{"formula": "Cu2CdO4", "sg": "C2/m", "xc": "r²SCAN+rVV10", "maximum atomic magnetic moment μ_max [μB]": 0.99, "μ_0M_s [T]": 0.00, "FM stabilisation energy against the most favourable competing order [meV per magnetic atom]": -15}
{"formula": "La₂GaGe₂", "sg": "Cmcm", "xc": "GGA-PBE", "ΔH_f [eV per atom]": -0.77}
{"formula": "AgSnF₈", "sg": "Cm", "xc": "GGA-PBE", "magnetic moment per atom [μ_B/atom]": 0.00}
{"formula": "CrTaOF₅", "sg": "P1", "xc": "r²SCAN+U", "maximum atomic magnetic moment μ_max [μB]": 3.06, "μ_0M_s [T]": 0.00, "FM stabilisation energy against the most favourable competing order [meV per magnetic atom]": -2}
{"formula": "RbAlMo₂O₈", "sg": "P3̄", "xc": "G0W0@r²SCAN, before the exciton", "calculated G0W0 band gap without excitonic effects [eV]": 6.99}
{"formula": "Cs2SnS3", "sg": "C2/m", "xc": "DD-r²SCANH with spin-orbit coupling", "offset of the lowest direct gap above the band gap computed with DD-r²SCANH [eV]": 0.00}
{"formula": "Hf2Ni2H", "sg": "Amm2", "xc": "r²SCAN", "atomic volume [Å3/atom]": 13.0}
{"formula": "NaAuTe", "sg": "P63/mmc", "case": "no spin", "xc": "r²SCAN", "ΔH_f [eV per atom]": -0.61}
{"formula": "PdMoF₆", "sg": "R3̄", "xc": "r²SCAN+U", "magnetic moment per atom [μ_B/atom]": 0.00}
{"formula": "CaEuP₂", "sg": "P6̄2m", "xc": "r²SCAN+rVV10", "ρ [g/cm3]": 4.26, "E_hull (compound itself excluded from the hull) [meV per atom]": 27, "cohesive energy per atom [eV per atom]": 4.22, "electronic density of states at the Fermi level N(E_F) [per eV per atom]": 0.31}
{"formula": "SiPO₃N", "sg": "R3", "xc": "r²SCAN", "magnetic moment per atom [μ_B/atom]": 0.00}
{"formula": "Rb2KInF6", "sg": "Fm-3m", "xc": "GGA-PBE", "ΔH_f [eV per atom]": -2.72}
{"formula": "Al₂MoF₉", "sg": "P3̄m1", "xc": "r²SCAN+U", "degree of spin polarisation of a current flowing in the best direction [%]": 0.0, "largest altermagnetic band splitting [eV]": 0.00, "average AM spin splitting [eV]": 0.000}
{"formula": "NiPa₂O₆", "sg": "P4₂/mnm", "xc": "r²SCAN+U", "ρ [g/cm3]": 8.12}
{"formula": "Sr₂Ni₃Sb₂O₁₂", "sg": "C2/m", "xc": "r²SCAN", "atomic volume [Å3/atom]": 13.2}
{"formula": "ScHfNi₂", "sg": "Fm3̄m", "xc": "r²SCAN", "ρ [g/cm3]": 9.03, "cohesive energy per atom [eV per atom]": 5.35, "electronic density of states at the Fermi level N(E_F) [per eV per atom]": 0.75}
{"formula": "RuOF", "sg": "Pmn2₁", "xc": "r²SCAN", "ρ [g/cm3]": 6.57, "E_hull (compound itself excluded from the hull) [meV per atom]": 69, "cohesive energy per atom [eV per atom]": 4.73}
{"formula": "BaU2O7", "sg": "I41/amd", "xc": "HSE06", "calculated minimum direct band gap [eV]": 4.04}
{"formula": "LaPt₂AlGe", "sg": "P4/nmm", "xc": "r²SCAN", "ρ [g/cm3]": 10.73, "E_hull (compound itself excluded from the hull) [meV per atom]": 47, "cohesive energy per atom [eV per atom]": 5.67, "electronic density of states at the Fermi level N(E_F) [per eV per atom]": 0.63}
{"formula": "Cu₂ZnB₂S₅", "sg": "C2", "xc": "HSE06", "magnetic moment per atom [μ_B/atom]": 0.00}
{"formula": "CsTiCl3", "sg": "P63/mmc", "xc": "r²SCAN+U+rVV10", "remark": "the magnetic order is undecided", "maximum atomic magnetic moment μ_max [μB]": 1.61, "μ_0M_s [T]": 0.00, "FM stabilisation energy against the most favourable competing order [meV per magnetic atom]": 0.0}
{"formula": "Mn₇PoO₁₂", "sg": "Im3̄", "xc": "r²SCAN", "remark": "the magnetic order is undecided", "maximum atomic magnetic moment μ_max [μB]": 3.82, "μ_0M_s [T]": 1.18, "abs(P(E_F)) [%]": 100, "FM stabilisation energy against the most favourable competing order [meV per magnetic atom]": -2}
{"formula": "Co₄Cr₁₆O₃₉", "sg": "Pmm2", "xc": "r²SCAN+U", "shear modulus μ [GPa]": 110, "modulus of elasticity in tension [GPa]": 285}
{"formula": "RbKBiAs", "sg": "P2₁2₁2₁", "xc": "r²SCAN+rVV10", "magnetic moment per atom [μ_B/atom]": 0.00}